Simulation summary

Formula  Space group  Functional  Energy of mixing from Sc2O3 and Ga2O3 in the R-3c structure [meV/atom]
ScGaO3  R3c  PBEsol  29.25